Within r²SCAN+rVV10, the reaction O-Hf(OiPr)3* → O-HfH(OiPr)2* + Me2C=O (β-hydride elimination; following O-H* + Hf(OiPr)4 → O-Hf(OiPr)3* + iPrOH; the grafted Hf is bonded to one O and one OH of the surface) on α-cristobalite SiO$_{2}$(101) surface with 4.9 single silanol groups/nm² (cell area 1.63 nm²) (remark: charges from the smooth valence density) is found to have an atoms-in-molecules (Bader) charge on the reacting hafnium in the activated complex of 2.56 e, an atoms-in-molecules (Bader) charge on the reacting carbon in the activated complex of 0.90 e, an atoms-in-molecules (Bader) charge on the reacting oxygen in the activated complex of -1.25 e and an atoms-in-molecules (Bader) charge on the reacting hydrogen in the activated complex of -0.55 e.